Q: What does r2SCAN+rVV10 give for LaCeH2Cl4 [P-6m2, #187]?
A: The electron DOS effective mass is 23 m_e, the conduction-band effective DOS at 300 K is 2.8e+21 per cm³, the energy of the next same-spin conduction band above the lowest conduction band is 0.00 eV, the density-of-states mass md* for holes is 21 m_e, the effective DOS Nv (T = 300 K) is 2.4e+21 per cm³ and the ΔE to next VB (same spin) is 0.00 eV.

Q: What does r2SCAN+rVV10 give for C16H16N2O5Zn [P-1, #2]?
A: The electron DOS effective mass is 13 m_e, the conduction-band effective DOS at 300 K is 1.2e+21 per cm³, the energy distance from the lowest conduction band to the next is 0.00 eV, the hole effective mass mh* is 25 m_e, the density-of-states mass md* for holes is 19 m_e and the effective DOS Nv (T = 300 K) is 2e+21 per cm³.